DFT results

[rev-vdW-DF2] CH₃CH₂OH* decomposition to CH₂CH₂OH* and H* on the (0001) face of ruthenium carrying 2.5 acetylacetonate groups per square nanometer, 1.59 nm² cell, acac: acetylacetonate: carbon-hydrogen distance in the activated complex (bond being broken) = 1.59 Å, magnitude of the TS imaginary frequency with the slab atoms held fixed = 889 cm^-1, total net Bader charge of the adsorbed species in the TS geometry = -0.03 e, zero-point energy correction to the forward activation energy = -0.13 eV